{"formula": "CdHgSSe", "sg": "Pmm2, no. 25", "xc": "r²SCAN+rVV10", "shear modulus (Hill average) [GPa]": 13.65, "Young's modulus (Hill average) [GPa]": 37.95, "Poisson's ratio (Hill average)": 0.391, "longitudinal speed of sound in a polycrystal [km/s]": 3.421, "transverse speed of sound in a polycrystal [km/s]": 1.450}
{"formula": "ZrTi₂NiSi₄", "sg": "Pm, no. 6", "xc": "PET-OMat-S (machine-learned potential)", "shear modulus (Hill average) [GPa]": 60.11, "Young's modulus (Hill average) [GPa]": 157.7}
{"formula": "VWO₅", "sg": "Pmn2₁, no. 31", "xc": "MACE-MPA-0 (machine-learned potential)", "shear modulus (Hill average) [GPa]": 54.26, "Young's modulus (Hill average) [GPa]": 143.2, "Poisson's ratio (Hill average)": 0.319, "longitudinal speed of sound in a polycrystal [km/s]": 6.085, "transverse speed of sound in a polycrystal [km/s]": 3.134, "elastic Debye temperature [K]": 438.6}
{"formula": "Hf2S3Se", "sg": "P3m1", "xc": "PBE+D3(BJ)", "shear modulus (Hill average) [GPa]": 27.88, "Young's modulus (Hill average) [GPa]": 67.53, "elastic constant C11 [GPa]": 138.0, "elastic constant C12 [GPa]": 26.19, "elastic constant C13 [GPa]": 8.69}
{"formula": "ScGaN2", "sg": "P3m1", "xc": "PET-MAD-S 1.6 (machine-learned potential)", "shear modulus (Hill average) [GPa]": 61.44, "Young's modulus (Hill average) [GPa]": 162.7, "elastic constant C11 [GPa]": 251.8, "elastic constant C12 [GPa]": 111.3, "elastic constant C13 [GPa]": 115.6, "elastic constant C33 [GPa]": 204.1}
{"formula": "CuCoTiO₄", "sg": "Imma, no. 74", "xc": "PET-OMAD-S (machine-learned potential)", "shear modulus (Hill average) [GPa]": 55.59, "Young's modulus (Hill average) [GPa]": 151.8, "Poisson's ratio (Hill average)": 0.365, "longitudinal speed of sound in a polycrystal [km/s]": 6.801, "transverse speed of sound in a polycrystal [km/s]": 3.134, "elastic Debye temperature [K]": 490.9}
{"formula": "ScIn₂GaO₆", "sg": "R3, no. 146", "xc": "SevenNet-l3i5 (machine-learned potential)", "shear modulus (Hill average) [GPa]": 65.20, "Young's modulus (Hill average) [GPa]": 173.1, "elastic constant C11 [GPa]": 279.8, "elastic constant C12 [GPa]": 148.2, "elastic constant C13 [GPa]": 109.8, "elastic constant C33 [GPa]": 227.8}
{"formula": "B₄SbAs₂P", "sg": "P4̄2m, no. 111", "xc": "GFN1-xTB (tight binding)", "shear modulus (Hill average) [GPa]": 114.2, "Young's modulus (Hill average) [GPa]": 271.9, "elastic constant C11 [GPa]": 264.1, "elastic constant C12 [GPa]": 87.73, "elastic constant C13 [GPa]": 87.30, "elastic constant C33 [GPa]": 262.6}
{"formula": "In₂AlP₃", "sg": "I4̄m2, no. 119", "xc": "LDA", "shear modulus (Hill average) [GPa]": 37.68, "Young's modulus (Hill average) [GPa]": 96.83, "elastic constant C11 [GPa]": 134.1, "elastic constant C12 [GPa]": 34.24, "elastic constant C13 [GPa]": 58.23}
{"formula": "RhAgCd₄", "sg": "I4/mmm, no. 139", "xc": "MACE-MPA-0 (machine-learned potential)", "shear modulus (Hill average) [GPa]": 29.27, "Young's modulus (Hill average) [GPa]": 75.80, "Poisson's ratio (Hill average)": 0.295, "longitudinal speed of sound in a polycrystal [km/s]": 3.569, "transverse speed of sound in a polycrystal [km/s]": 1.926, "elastic Debye temperature [K]": 224.5}
{"formula": "magnesium germanium nitride (MgGeN₂)", "sg": "R3m, no. 160", "xc": "PBEsol", "shear modulus (Hill average) [GPa]": 69.88, "Young's modulus (Hill average) [GPa]": 179.7, "elastic constant C11 [GPa]": 261.3, "elastic constant C12 [GPa]": 94.33, "elastic constant C13 [GPa]": 60.00}
{"formula": "Hf2Zr3C5", "sg": "R-3m", "xc": "PET-OMAD-S (machine-learned potential)", "shear modulus (Hill average) [GPa]": 149.3, "Young's modulus (Hill average) [GPa]": 367.4, "elastic constant C11 [GPa]": 417.4, "elastic constant C12 [GPa]": 118.5, "elastic constant C13 [GPa]": 144.6, "elastic constant C33 [GPa]": 391.8}